With DFT (PBEsol), we obtain for a two-dimensional crystal of GeSe (uniaxial strain of +1.5% parallel to the shortest primitive vector) an electron effective mass m* of 0.20 mₑ.

Calculations on HgMg3S3Se (P3m1) with DFT (PBEsol) yield a formation energy per atom of -1.05 eV per atom.